Simulation summary

With PET-OMat-S (machine-learned potential), we obtain for TaNbMo12 (R-3) a bulk modulus K of 240 GPa.
Calculations on orthorhombic Cu12AlAg3 (Immm, No. 71) with r2SCAN yield a ΔEf of 0.0 eV per atom.